DFT results

We ran PBE0-D3(BJ)//ωB97X-D3(BJ) on the gas-phase ion-pair formation e⁻ + GaMe3(py) → GaMe2(py)⁺ + CH3⁻ + e⁻ (py: pyridine) (remark: not checked against measurements) and found that its thermochemical threshold E$_{th}$(0 K) is 7.78 eV.

When a random distribution of Co on the Ru sublattice of ruthenium (space group P6$_3$/mmc, No. 194) (3.1 per 100 host sites, ferromagnetic initial configuration) is calculated with PBEsol, the g(E$_F$), electronic density of states per atom at the Fermi level is 0.92 states/(eV atom).

When a nitrogen–nitrogen defect pair (NO–NO) in baddeleyite-type hafnium oxide (on O bonded to 3 Hf at 2.08 Å on average and O bonded to 3 Hf at 2.08 Å on average, magnetization 2 μB per cell at charge +2 and 1 μB per cell at charge +1) is calculated with HSE06 + one-dimensional multiphonon theory (remark: the spin is unsure; the host also self-traps holes; such values missed their lab check badly, and real capture can be far faster), the direct multiphonon-emission cross section for valence-band hole capture at 300 K, q = +1 is 3.3e-21 cm², the direct multiphonon-emission cross section for valence-band hole capture at 150 K, q = +1 is 8.7e-23 cm², the direct multiphonon-emission cross section for valence-band hole capture at 450 K, q = +1 is 3.6e-20 cm², the hole trapping coefficient at 300 K via direct multiphonon emission, trap charge state +1 prior to capture is 2.2e-14 cm³/s and the apparent activation energy E$_σ$ for hole capture at charge +1, from the cross-section near 300 K is 0.15 eV.

When an O atom (of a hydroxyl; neighbours Ga at 1.86 Å (which has 4 O), Ga at 1.88 Å (5 O); H at 0.994 Å; 0.99 Å from the defect) at interstitial H (charge +1; as a hydroxyl; nearest metals Ga at 2.5 Å, Ga at 2.6 Å, Ga at 2.8 Å, Ga at 2.9 Å and In at 3.1 Å) in a-InGaO (In:Ga = 1:2) is calculated with r2SCAN with half a core hole (remark: such values missed their lab check; a learned potential made the glass; includes a lasting rearrangement of the glass), the shift in the O K-edge absorption threshold with respect to the same atom without the defect is 1.95 eV and the shift of the intensity-weighted mean energy of the O K-edge absorption vs. the same atom with the defect absent is 1.69 eV.

We ran optB88-vdW//rev-vdW-DF2 on CH2CH2I adsorbed on Mo(110) precovered with 10.7 O per nm² (1.12 nm² cell) (remark: the same calculation in rev-vdW-DF2 missed its lab check on clean surfaces; the layer rearranges into a higher form than its reference, and a lower one may exist; the layer has a lower arrangement that the search missed) and found that its formation energy w.r.t. CH$_4$(g) + HI(g) + H$_2$(g) is 0.81 eV.

When the etch step (*Si)3SiBr + Cl(g) → Si-Cl-Si, with the radical bridging the two atoms whose bond has parted (Cl• breaking the Si-Si back bond) on Si(111):Br with one Br per top Si (lateral cell area of 1.15 nm²) is calculated with r2SCAN+rVV10 (remark: not checked against measurements; without the halogen atom's spin-orbit coupling), the product energy relative to the isolated reactants, at the most favourable site found is 0.44 eV.

When SiH$_2$I on PF$_3$-covered, Si-terminated Mo$_3$Si(110) (PF$_3$ coverage 3.7 nm⁻²) (simulation cell of 1.35 nm² in the surface plane) is calculated with r2SCAN+rVV10//rev-vdW-DF2 (remark: the same calculation in rev-vdW-DF2 missed its lab check on clean surfaces), the formation energy w.r.t. SiH$_4$(g) + HI(g) + H$_2$(g) is -1.78 eV.

When an O atom (in CHFeO2; bonded to C and Fe; accepting an H bond from O; one of 2 alike) of the adsorbed product of the step O-Fe(C5H5)* + HCOOH → O-Fe(O2CH)* + CpH (earlier: FeCp2 binds at O-H and loses Cp as CpH) on OH-terminated α-cristobalite SiO$_2$(101) bearing 4.9 single Si–OH groups per square nanometer (adsorbate coverage of 0.61 per nm²) is calculated with r2SCAN ΔSCF on r2SCAN+rVV10 geometries (remark: not checked against measurements; the product may have lower forms; less sure, as electrons probably drifted into a level that the hole pulls down), the O 1s binding energy minus that of O bonded to C in gaseous HCOOH is -0.86 eV and the screening contribution to the O 1s binding energy shift with respect to O bound to C in gaseous HCOOH is -1.42 eV.

We ran r2SCAN on the N_Si–H complex near the Si(001)/HfO$_2$ interface (2.1 Å deep in Si, interface 1, top HfO$_2$/Si(001) interface) (remark: one site in one model; includes a wider rearrangement of the stack; not checked against measurements) and found that its E$_b$ (relative to H_i at 7.9 Å depth in Si, E$_F$ = E$_V$ + E$_g$/2 of Si, positive if bound) is 2.21 eV and its binding energy relative to interstitial H at a depth of 7.9 Å in the Si (positive if bound) with the Fermi level at the Si conduction band minimum is 1.97 eV.

When a surface Al atom (bonded to 6 Ni and 3 Al, and to Cl and W of the adsorbate; 0.1 Å above the adsorbate-free surface's top heavy atom) beside intact adsorbed WCl6 on bare (110) face of NiAl (adsorbate coverage of 1.08 per nm²) is calculated with r2SCAN ΔSCF on r2SCAN+rVV10 geometries (remark: its lab check passed, but had no case like this; partly dissociated, with a bond stretched by over 18%; may be in another magnetic state; its calibration, in a metal, may not carry over; at best metastable, as a reacted form is lower), the binding energy of the Al 2p3/2 photoemission line (zero at the Fermi level, calibrated using one measured line) is 72.82 eV.

We ran HSE06 ΔSCF on r2SCAN+rVV10 geometries on a C atom (bonded to 2 C and F; one of 2 alike) of intact adsorbed hexafluorobutadiene on adsorbate-free Ge(100) with buckled Ge-Ge dimers in a p(2×2) arrangement (adsorbate coverage of 0.78 per nm²) (remark: not checked against measurements; less sure, as electrons probably drifted into a level that the hole pulls down) and found that its core-level C 1s binding-energy shift relative to C bonded to 2 C and F in gaseous C$_4$F$_6$ is -2.63 eV.

We ran PBEsol on the band of the O-H stretch of OH bonded to Al and Hf (one mode per cell) at the reacting site after the step O-H* + HfCl4 → O-HfCl3* + HCl on amorphous Al$_2$O$_3$ surface with 7.2 OH groups per nm² (lateral cell size 1.1 nm²) (remark: not checked against measurements; one small patch, and a learned potential made the glass; other bonds also changed, which the equation doesn't show; the product may have lower forms) and found that its out-of-plane IR intensity per cell is 31 km/mol.

When tantalum incorporated on the gallium sublattice (TaGa) in gallium phosphide (minimum-energy configuration at every charge state) is calculated with HSE06 (remark: the spin is unsure; not checked against measurements), the V$_{rel}$ (q = -1, E$_F$ = VBM) is 5.8 Å^3, the ΔV$_{rel}$ (q = -1, E$_F$ = E$_C$) is 9.0 Å^3, the biaxial strain coefficient of the defect formation energy ((001) plane, tensile positive), lowest value over all orientations, charge state -1, Fermi energy at the valence-band edge is -52 meV/%, the maximum dE_f/dε over defect orientations for biaxial tensile strain in the (001) plane, q = -1, E$_F$ at the VBM is -6 meV/%, the lowest slope of formation energy vs. tensile strain among defect orientations, uniaxial stress along [110], charge -1, Fermi level at the valence band maximum is -25 meV/% and the upper limit over orientations of the formation energy vs. tensile strain slope, uniaxial stress along [110], charge -1, Fermi energy at the valence band edge is -3 meV/%.

We ran B2GP-PLYP-D3(BJ)//ωB97X-D3(BJ) on the gas-phase dissociative ionization e⁻ + SbH2(NEt2) → SbH2⁺ + NEt2 + 2 e⁻ (remark: not checked against measurements) and found that its thermochemical threshold E$_{th}$(0 K) is 10.63 eV.

We ran B2GP-PLYP-D3(BJ)//ωB97X-D3(BJ) on the gas-phase ion-pair formation e⁻ + TeH(NEt2) → Te(NEt2)⁺ + H⁻ + e⁻ (remark: not checked against measurements; a ground state's spin is unsure) and found that its thermochemical threshold E$_{th}$(0 K) is 9.10 eV.

We ran rev-vdW-DF2 with HSE06 band edges on Sc on Al's site in luzonite Ga3AlAs4 (space group P-43m) (an ordered alloy, with the pure elements as reservoirs) (remark: not checked against measurements) and found that its defect formation enthalpy with the Fermi energy at midgap is -0.04 eV and its ground-state defect charge for E$_F$ − E$_V$ = E$_g$/2 is 0.00 e.

When a defect pair of vanadium incorporated on the silicon sublattice and chlorine incorporated on the carbon sublattice in 4H-silicon carbide (4H polytype, charge +3, spin 1/2, on the quasi-cubic site of C and the quasi-cubic site of Si, about Cs symmetry, nucleus: C with 3 Si at 1.86 to 1.87 Å and 1 V at 1.95 Å, 1.95 Å from the atom with the most spin, mean of 2 alike) is calculated with HSE06, the A(¹³C) principal value (smallest in magnitude) is -6.68 MHz, the A(¹³C) principal value (second largest in magnitude) is -16.1 MHz, the A(¹³C) principal value (largest in magnitude) is -17.4 MHz and the core spin-polarisation contribution to the ¹³C Fermi contact term is 0.23 MHz.

When InGaZnO$_4$ in the R3m structure with 11.1% Re occupancy of the Ga positions (dopant density 1.4×10²¹ cm⁻³) (Ga/Zn layer-ordered crystal, periodic neutral dopants on C$_s$ sites, pristine r2SCAN cell, no SOC) is calculated with TASK on r2SCAN geometries (remark: not checked against measurements; another form is close in energy, and other methods may prefer it; one dopant per cell can't show mixed charge states), the host-band free-carrier count per dopant is 0.00.

When the In–As bond-breaking reaction of the InAs model cluster In(OH)$_2$(H$_2$O)-AsH$_2$ with AcOH in water (pathway with the entering group first bound to the metal, at 1 M etchant with 3 more explicit waters) is calculated with ωB97M-V/C-PCM//B3LYP-D4 (remark: this method missed its lab check; the change with temperature is unreliable; the metal has fewer neighbors than in many solids, so may react far more easily than its film; the metal may hold too few waters; ωB97M-V's barriers on metals are below measured ones), the log10 of the pseudo-first-order Eyring rate constant per bond in s⁻¹ at 80 °C and 1 mol/L etchant is -5.1.

When the band of the symmetric C-H stretch of CH3 bonded to O (one mode per cell) at the reacting site before the step OMe* → O* + CH3* (earlier: OMe is adsorbed alone) on bare rhodium (111) substrate (lateral cell size 1.0 nm²) is calculated with r2SCAN+rVV10 (remark: such values missed their lab check in r2SCAN+rVV10), the vibrational frequency in the harmonic approximation is 2998 cm-1, the anharmonic vibrational frequency in the Morse approximation is 2866 cm-1 and the harmonic frequency ω of the deuterated analog (D for H) is 2143 cm-1.

We ran r2SCAN+rVV10 on a (11-20) slab in vacuum with 10 cation layers cleaved from bulk wurtzite ZnO (space group P6_3mc) (each face losing 1 O per 29 Å² and gaining 2 Cl for every O lost) (remark: not checked against measurements) and found that its mean bond distance from surface Cl to its 2 nearest-neighbor cations is 2.33 Å, its mean Bader charge of 2-coordinate chlorine at the surface is -0.59 e, its mean bond distance from surface Cl to its 3 nearest-neighbor cations is 2.42 Å, its mean Bader charge of 3-coordinate chlorine at the surface is -0.63 e, its mean bond distance from surface O to its 3 nearest-neighbor cations is 1.87 Å and its mean Bader charge of 3-coordinate oxygen at the surface is -1.25 e.

When oxygen vacancy (V_O) in the vicinity of the GeO$_2$/Ge(111) interface (layer: amorphous GeO$_2$, distance from interface 1: 4.7 Å, bonded atoms: 2 Ge) is calculated with HSE06 (remark: one site in one model; this method missed its lab check), the isotropic Ge-73 hyperfine coupling constant of the atom with the largest spin density, charge state +1 is -725.9 MHz.

When HO$_2$⁻ oxidation of the Si-Si bond in Si(OH)$_3$-Si(OH)$_3$, a cluster model of silicon, in water (3 additional explicit water molecules, 1 M etchant, stepwise oxidation) is calculated with PBE0-D3(BJ)/SMD//B3LYP-D4 (remark: this method missed its lab check; the change with temperature is unreliable), the log10 of the pseudo-first-order Eyring rate constant per bond in s⁻¹ at 80 °C and 1 mol/L etchant is 8.7.

When a Ga atom (bonded to 4 O at 1.81 to 1.90 Å) in a-InGaO (In:Ga = 1:5) (melt-quench model no. 4, without defects) is calculated with HSE06 on r2SCAN geometries (remark: such values missed their lab check; a learned potential made the glass), the nuclear quadrupole coupling constant C_Q of ⁷¹Ga is 17.4 MHz.